Calculated properties

* MnGa4Al (I4/mcm, tetragonal), neutral Al on the Mn site, 24-atom cell: MS1 density of states N(E) averaged over approximately E_F ± 0.4 eV 0.391 states/eV per atom, DOS spin polarization near E_F -15.42 %, net μ_spin per cell 4.679 Bohr magnetons, largest on-site spin moment 2.066 Bohr magnetons
* BaAu2P4 (Fddd, orthorhombic), Pb atom occupying a P lattice site, 1 in 16: r2SCAN+rVV10 calculated HOMO-LUMO energy gap ΔE_HL 0.000 eV
* Ra2TlTaO6 (Fm-3m, cubic), (110) face, 12.0 Å film: HSE06 ionization potential 6.40 eV
* PbZrO3 (Imma, orthorhombic), neutral O self-interstitial, 30-atom cell: HISS (remark: doubtful) calculated largest E_g near the Fermi energy 1.960 eV
* CsAuH3 (I4/mmm), Ba substituting for Cs, 1 in 6: r2SCAN a-axis length 6.286 Å, lattice constant c 8.915 Å, ⟨d⟩ from the doped site to its 12 NNs 3.057 Å, ΔV_atom/V_atom -5.808 %
* TiMo2VS8 (P3m1, trigonal), P atom occupying a S lattice site (site 2 of 8), 1 in 24: r2SCAN density of states N(E) averaged over approximately E_F ± 0.4 eV 0.223 states/eV per atom, DOS spin polarization near E_F 2.82 %, net μ_spin per cell 3.783 Bohr magnetons, largest on-site spin moment 0.987 Bohr magnetons
* NaLi2LaBi2 (C2/m, monoclinic), neutral Li vacancy, 24-atom cell: r2SCAN calculated largest E_g near the Fermi energy 0.556 eV, calculated HOMO-LUMO energy gap ΔE_HL 0.000 eV
* PbCd3Se2S2 (Cm, monoclinic): N12 hole eff. mass (directional harmonic avg.) 1.075 m₀, Hill-averaged shear modulus G_H 10.41 GPa, Hill-averaged Young's modulus 27.77 GPa, highest Γ-point phonon frequency of the simulation cell 289.8 cm^-1, Poisson's ratio (Hill) 0.335, speed of sound (longitudinal, polycrystalline) 2.704 km s⁻¹
* TaIrCu4 (F-43m, cubic), neutral Ta on the Ir site, 24-atom cell, from the pure elements: HSE06 (remark: doubtful: it includes the strain energy of another functional's geometry) ΔE_f 2.61 eV
* Li3SbS4 (I-42m, tetragonal), Sn atom occupying a Sb lattice site, 1 in 8: PBEsol calculated largest E_g near the Fermi energy 1.989 eV, calculated HOMO-LUMO energy gap ΔE_HL 0.000 eV
* Cu2Sn3 (P6_3/mmc, hexagonal), (0001) face, 12.6 Å film: HSE06 density of states N(E) averaged over approximately E_F ± 0.2 eV 0.420 states/eV per atom
* ordered In0.5Al0.5P0.75As0.25 (P3m1, trigonal), Sn atom occupying an Al lattice site (next to 1 As and 3 P), 1 in 8: r2SCAN+D3(BJ) (remark: doubtful: the moment doesn't fit the electron count, so bands are partly filled on this k-mesh) net μ_spin per cell 0.556 Bohr magnetons, largest on-site spin moment 0.096 Bohr magnetons